First-principles data

Q: What does r²SCAN+rVV10 give for the ligand transfer F* + SiCl(CH3)3 → Cl* + SiF(CH3)3, which hands Cl to a top Al atom (originally bonded to 3 O and 3 F) on fluorinated α-Al2O3(0001), θ(F) = 15.3 nm⁻² (cell area 1.37 nm²) (remark: a surface atom is also pulled from its site; the product has a lower form)?
A: The product-state length of the new Cl-Al bond is 2.05 Å.